Simulation summary

Q: What does r²SCAN give for cubic Zn2RhNi (Fm-3m)?
A: The modulus of rigidity is 70.3 GPa, the Young's modulus E is 187 GPa, the Poisson's coefficient ν is 0.33, the density is 9.72 g/cm3, the B is 184 GPa and the universal anisotropy is 1.5.

Q: What does r²SCAN give for orthorhombic Al6ZnAg5 (Cmmm)?
A: The avg. Bader vol. (Ag) is 19.9 Å³, the avg. Bader vol. (Zn) is 15.9 Å³ and the avg. Bader vol. (Al) is 13.5 Å³.

Task: estimate the r2SCAN+rVV10 result for hexagonal NbFrTe3 (P63mc).
Answer: real part of the dielectric constant at a wavelength of 633 nm 2.1 and imaginary part of the relative permittivity at 633 nm 6.7

Task: estimate the r²SCAN result for cubic GaV6As (Pm-3).
Answer: Weiss temperature θW 12 K